DFT results

PBEsol on HSE06 geometries predicts that a Ru dopant on a Hf site (RuHf) in monoclinic hafnium oxide in P21/c, No. 14 (charge +1, spin 3/2, about C1 symmetry, nucleus: O with 1 Ru at 2.06 Å and 3 Hf at 2.18 to 2.31 Å, 2.06 Å from the atom with the most spin) has an isotropic ¹⁷O hyperfine coupling a of -3.33 MHz, an axial ¹⁷O hyperfine coupling b (A∥ = a + 2b) of 2.66 MHz, a quadrupole coupling eQVzz/h of ¹⁷O of -3.10 MHz and a net spin on the atom (in its Voronoi cell) of 0.091 electrons. HSE gives As on Si's site next to C on O's site in alpha-quartz SiO2 in P3221 (charge 0, spin 1/2, about C1 symmetry, nucleus: O with 2 Si at 1.60 to 1.61 Å, 2.87 Å from the atom with the most spin) an isotropic ¹⁷O hyperfine coupling a of -4.01 MHz, an axial ¹⁷O hyperfine coupling b (A∥ = a + 2b) of -3.32 MHz, a quadrupole coupling eQVzz/h of ¹⁷O of -4.80 MHz, a field-gradient asymmetry η of 0.29, a net spin on the atom (in its Voronoi cell) of 0.019 electrons and a net s spin on the atom (in its PAW sphere) of 0.001 electrons. r²SCAN on HSE06 geometries gives interstitial O next to interstitial O in alpha-Al2O3 in R-3c (charge +1, spin 1/2, about C1 symmetry, nucleus: O with 1 O at 1.33 Å and 1 Al at 1.77 Å, part of the defect and with the most spin) (remark: in a test radical the isotropic part was over 25% off the all-electron value) an isotropic ¹⁷O hyperfine coupling a of -68.3 MHz and an axial ¹⁷O hyperfine coupling b (A∥ = a + 2b) of -93.8 MHz. DD-PBE0 on HSE06 geometries gives Fe on Ti's site in anatase TiO2 in I41/amd (charge 0, spin 2, about D2d symmetry, nucleus: O with 2 Ti at 1.91 to 1.95 Å and 1 Fe at 1.96 Å, 1.96 Å from the atom with the most spin, mean of 4 alike) an isotropic ¹⁷O hyperfine coupling a of -13.7 MHz, an axial ¹⁷O hyperfine coupling b (A∥ = a + 2b) of -1.38 MHz, a quadrupole coupling eQVzz/h of ¹⁷O of -2.78 MHz and a net spin on the atom (in its Voronoi cell) of 0.082 electrons.